DFT results

[optB88-vdW//rev-vdW-DF2] Al(CH3)2F adsorbed on Al-terminated D023-ZrAl3(110) (remark: the same calculation in rev-vdW-DF2 missed its lab check on binding energies; some starts fell apart, so it may be short-lived): harmonic-oscillator adsorption free energy at 10 Pa, 200 °C = -0.11 eV, harmonic-oscillator adsorption free energy at 10 Pa, 300 °C = 0.17 eV, harmonic-oscillator adsorption free energy at 10 Pa, 400 °C = 0.45 eV
[DFT (r2SCAN)] zinc-blende InP (space group F-43m), P on In's site next to Sn on In's site, in its lowest form at each charge (remark: the pair may not be bound): minimum principal component of the elastic dipole tensor, charge state +3, Fermi level at the valence band maximum (positive for expansion) = -3.5 eV, intermediate principal component of the defect elastic dipole in charge state +3, Fermi energy at the valence-band maximum, positive for a defect that expands the host = -3.3 eV, largest principal value of the elastic dipole tensor in charge state +3 with the Fermi level at the VBM (positive for lattice expansion) = -3.0 eV
[PBE0-D3(BJ)//ωB97X-D3(BJ)] gaseous Re(NH2NH)Cl4 (remark: the singlet is spin-contaminated, so the true gap may be twice this; strong spin-orbit coupling is left out): singlet energy relative to the triplet = 27.3 kJ/mol
[r²SCAN+rVV10] (0001)-oriented β-Si₃N₄ with 6.0 NH₂ and 6.0 NH surface species per nm², band of the wag of CH2 bonded to C and N (mixed with the umbrella of CH3 bonded to C; one mode per cell) at the reacting site after the step N-Hf(NH2)(NEtMe)2* + NH3 → N-Hf(NH2)2(NEtMe)* + HNEtMe (earlier: Hf(NEtMe)4 binds at N-H and loses NEtMe as HNEtMe, then NH3 replaces the grafted group's NEtMe with NH2, releasing HNEtMe), cell area 1.5 nm² (remark: the product may have lower forms): participation of the named motion in the band = 42 %